Simulation summary

rev-vdW-DF2 run on ZrSSe (S-Zr-Se from the bottom) on GaSe bilayer with the GaSe layer on AbbA and the ZrSSe layer on CaB sites, anion positions in capital letters, lowest plane first, strained to remove the lattice mismatch (remark: not checked against measurements; sensitive to the choice of valence shells) finished: energy measured from the AbbA BcA stacking sequence = 15.33 meV per unit cell, interlayer separation measured between the facing planes of atoms = 3.137 Å